BaOsO3 (Pm-3m) by r2SCAN -> V$_{zz}$(Ba) -1.05 ×10²¹ V/m², Ba quadrupolar asymmetry parameter η$_Q$ 0.00, abs(C$_Q$) for Ba 6.01 MHz, Ba NQR frequency ν$_{NQR}$ (highest line) 3.00 MHz, V$_{zz}$(O) 12.0 ×10²¹ V/m², O quadrupolar asymmetry parameter η$_Q$ 0.03
Cs$_7$NbIn$_3$As$_5$ (P$\bar{1}$, #2) by r²SCAN+rVV10 -> calculated bandgap 1.4 eV
ZnAl$_5$ (P4/mmm, #123) by r2SCAN -> L* 95, color coordinate a* -2, b* coordinate in CIELAB colour space -1, CIE 1976 a,b chroma 2
K2CrCl5·H2O (Pnma) by r²SCAN+U -> electron DOS effective mass 5.8 m0, conduction band effective density of states N$_c$ at room temperature 3.5e+20 cm^-3, gap to the next-higher conduction band in the same spin channel 0.00 eV, valence-band hole effective mass 6.4 m0, m$_{dh}$* 7.2 m0, N$_V$ (300 K) 4.8e+20 cm^-3